Calculated properties

Crystal; Space group; Case; Theory; Remark; Result
CoCuAg; I4mm; at 8 GPa; PBEsol; -; "density of states within about 0.2 eV of the Fermi level 0.983 states/eV per atom; mean Fermi velocity 3.021 10⁵ m/s; spin polarisation near the Fermi level -71.05 %; largest spin moment on one atom 1.607 μB"
A15 Ta3Sn; -; +3% strain applied along the [111] axis; PBEsol; -; "density of states within about 0.2 eV of the Fermi level 1.039 states/eV per atom; energy relative to the unstrained cell 3.050 meV/atom; uniaxial stress, positive in tension 1.963 GPa"
NbCo4Ag5; P4/mmm; -; LDA; -; "density of states within about 0.2 eV of the Fermi level 1.277 states/eV per atom; spin polarisation near the Fermi level -67.85 %; largest spin moment on one atom 1.684 μB"
ordered ScSn0.75Ge0.25; Pmm2; -2% strain applied along the [001] axis; PBEsol; -; "density of states within about 0.2 eV of the Fermi level 0.582 states/eV per atom; energy relative to the unstrained cell 5.202 meV/atom; uniaxial stress, positive in tension -3.693 GPa"
Fe5Pt4Ni; P4/mmm; -; r²SCAN; -; "density of states within about 0.2 eV of the Fermi level 0.657 states/eV per atom; spin polarisation near the Fermi level -58.55 %; shear modulus (Hill average) 87.03 GPa; Young's modulus (Hill average) 230.0 GPa; elastic constant C11 386.9 GPa; elastic constant C12 100.6 GPa"
Cd5S2Se3; I4/mmm; -; WC; -; density of states within about 0.2 eV of the Fermi level 0.233 states/eV per atom
PdNiAu6; I4/mmm; biaxial ε∥ = +1%, (001) plane; vdW-DF3-opt1; -; density of states within about 0.2 eV of the Fermi level 0.452 states/eV per atom
PdPtCu2O4; P2/m; -2% strain applied along the [001] axis; PBEsol; -; "density of states within about 0.2 eV of the Fermi level 0.724 states/eV per atom; uniaxial stress, positive in tension -5.858 GPa"
TaW2S6; Cm; -; GAM; -; density of states within about 0.2 eV of the Fermi level 0.305 states/eV per atom
LiYbMn2P2; P-3m1; -; BEEF-vdW; "not the ground state; doubtful: differences from other cells or methods may come from unequal k-meshes, smearings or other settings"; density of states within about 0.2 eV of the Fermi level 0.757 states/eV per atom
NaLa2Se3; P-3m1; -; PBEsol; -; density of states within about 0.2 eV of the Fermi level 0.313 states/eV per atom
MgCoIrSn; F-43m; in the unit cell of MgRuIrSn; WC; -; "density of states within about 0.2 eV of the Fermi level 0.484 states/eV per atom; mean Fermi velocity 4.171 10⁵ m/s; spin polarisation near the Fermi level 44.19 %; largest spin moment on one atom 0.484 μB"
ordered GeS1.5Te0.5; P3m1; in the unit cell of Sn2S3Te; rev-vdW-DF2; -; density of states within about 0.2 eV of the Fermi level 0.405 states/eV per atom
MgCuSb; P6_3/mmc; -; vdW-DF-cx; -; density of states within about 0.2 eV of the Fermi level 0.131 states/eV per atom
La2Er2In2O; I4/mmm; -; HSEsol; doubtful: the average over energy may be far from the value at the Fermi level itself, and can even change the other way; density of states within about 0.2 eV of the Fermi level 0.399 states/eV per atom
Hf3TiCr2Si4; Amm2; -; HSE06; -; density of states within about 0.2 eV of the Fermi level 0.296 states/eV per atom
Nb2Ni2Zn3; C2/m; -; MS-PBEl; -; density of states within about 0.2 eV of the Fermi level 0.639 states/eV per atom
Au2Pb3; P63/mmc; +1% biaxial strain in the (0001) plane, other dimensions held; HSE06; -; "density of states within about 0.2 eV of the Fermi level 0.451 states/eV per atom; energy relative to the unstrained cell 2.167 meV/atom; mean in-plane stress, positive in tension 1.228 GPa"
CrB3; R-3m; in the unit cell of MoB3; PBEsol; doubtful: the average over energy may be far from the value at the Fermi level itself, and can even change the other way; density of states within about 0.2 eV of the Fermi level 0.417 states/eV per atom
Ta2V3W; R-3m; biaxial ε∥ = +2%, (11-20) plane; r²SCAN+D3(BJ)-ATM; doubtful: the average over energy may be far from the value at the Fermi level itself, and can even change the other way; density of states within about 0.2 eV of the Fermi level 0.481 states/eV per atom
CuSnAs; R-3m; -; r²SCAN+rVV10; -; density of states within about 0.2 eV of the Fermi level 0.261 states/eV per atom
Ba2Ga3Al4Ge; P-4m2; +4.5% biaxial strain in the (001) plane; r²SCAN; -; "density of states within about 0.2 eV of the Fermi level 0.295 states/eV per atom; mean in-plane stress, positive in tension 4.005 GPa"
TiWS3Se; R3m; -; rVV10; -; density of states within about 0.2 eV of the Fermi level 0.427 states/eV per atom
Ru2RhAl; P4/mmm; -; r²SCAN; -; "density of states within about 0.2 eV of the Fermi level 1.169 states/eV per atom; mean Fermi velocity 3.154 10⁵ m/s; shear modulus (Hill average) 96.18 GPa; Young's modulus (Hill average) 256.5 GPa; elastic constant C11 444.7 GPa; elastic constant C12 114.6 GPa"
LaLu3As4; Cmmm; -; HSE06; -; density of states within about 0.2 eV of the Fermi level 0.050 states/eV per atom
V4CrRu; P4/mmm; in the unit cell of V4WRu; r²SCAN; -; density of states within about 0.2 eV of the Fermi level 0.678 states/eV per atom
V4N3; R-3m; in the unit cell of Ti4N3; r²SCAN-L; -; density of states within about 0.2 eV of the Fermi level 0.752 states/eV per atom
MoNi2Zn; P4/mmm; -; HSE06; -; "density of states within about 0.2 eV of the Fermi level 0.428 states/eV per atom; mean Fermi velocity 6.492 10⁵ m/s"
CrCoCuCd; P4/nmm; -; PBEsol; -; "density of states within about 0.2 eV of the Fermi level 1.249 states/eV per atom; spin polarisation near the Fermi level 58.97 %; largest spin moment on one atom 2.393 μB"
Zr2Ag2Mg3Sn; Fmmm; -; HISS; -; density of states within about 0.2 eV of the Fermi level 0.464 states/eV per atom
Ta3Bi4; I4/mmm; -; r²SCAN; -; density of states within about 0.2 eV of the Fermi level 0.842 states/eV per atom
MgCu2WN4; I-42m; -3% uniaxial strain along [100]; BLYP; -; density of states within about 0.2 eV of the Fermi level 0.633 states/eV per atom